{"compound": "two-atom system of uncharged Cl and Cs in free space", "system": "lowest electronic state found, unrestricted calculation", "method": "scalar-relativistic r2SCAN", "expectation value of S² (2 Å apart)": 0.00, "expectation value of S² (2.2 Å apart)": 0.00, "expectation value of S² (2.4 Å apart)": 0.00}
{"compound": "an isolated pair of neutral He and Cd atoms", "system": "lowest electronic state found, spin-unrestricted", "method": "scalar-relativistic r2SCAN", "expectation value of S² (0.7 Å apart)": 0.00, "expectation value of S² (0.8 Å apart)": 0.00, "expectation value of S² (0.9 Å apart)": 0.00, "expectation value of S² (1 Å apart)": 0.00, "expectation value of S² (1.1 Å apart)": 0.00, "expectation value of S² (1.2 Å apart)": 0.00}
{"compound": "two-atom system of uncharged Br and I in free space", "system": "lowest electronic state found, unrestricted calculation", "method": "scalar-relativistic r2SCAN", "expectation value of S² (2.2 Å apart)": 0.00, "expectation value of S² (2.4 Å apart)": 0.00}
{"compound": "two-atom system of uncharged Ar and Mn in free space", "system": "lowest electronic state found, unrestricted calculation", "method": "scalar-relativistic r2SCAN", "expectation value of S² (0.2 Å apart)": 0.75, "expectation value of S² (0.25 Å apart)": 0.77, "expectation value of S² (0.3 Å apart)": 0.77, "expectation value of S² (0.35 Å apart)": 0.95, "expectation value of S² (0.4 Å apart)": 0.75, "expectation value of S² (0.45 Å apart)": 0.75}
{"compound": "two-atom system of uncharged As and La in free space", "system": "lowest electronic state found, unrestricted calculation", "method": "scalar-relativistic r2SCAN", "expectation value of S² (0.3 Å apart)": 2.01, "expectation value of S² (0.35 Å apart)": 2.01, "expectation value of S² (0.4 Å apart)": 0.00, "expectation value of S² (0.45 Å apart)": 0.00, "expectation value of S² (0.5 Å apart)": 2.00, "expectation value of S² (0.6 Å apart)": 12.01}
{"compound": "an isolated pair of neutral Mo and Pt atoms", "system": "lowest electronic state found, spin-unrestricted", "method": "scalar-relativistic r2SCAN", "expectation value of S² (1.4 Å apart)": 2.00, "expectation value of S² (1.5 Å apart)": 2.01, "expectation value of S² (1.6 Å apart)": 2.01, "expectation value of S² (1.8 Å apart)": 6.02, "expectation value of S² (2 Å apart)": 6.04, "expectation value of S² (2.2 Å apart)": 6.10}
{"compound": "two-atom system of uncharged Kr and Hg in free space", "system": "lowest electronic state found, unrestricted calculation", "method": "scalar-relativistic r2SCAN", "expectation value of S² (1.4 Å apart)": 0.00, "expectation value of S² (1.5 Å apart)": 0.00, "expectation value of S² (1.6 Å apart)": 0.00, "expectation value of S² (1.8 Å apart)": 0.00, "expectation value of S² (2 Å apart)": 0.00, "expectation value of S² (2.2 Å apart)": 0.00}
{"compound": "two-atom system of uncharged B and Tc in free space", "system": "lowest electronic state found, unrestricted calculation", "method": "scalar-relativistic r2SCAN", "expectation value of S² (0.125 Å apart)": 0.00, "expectation value of S² (0.15 Å apart)": 0.00, "expectation value of S² (0.2 Å apart)": 0.00, "expectation value of S² (0.25 Å apart)": 0.00, "expectation value of S² (0.3 Å apart)": 0.00, "expectation value of S² (0.35 Å apart)": 0.00}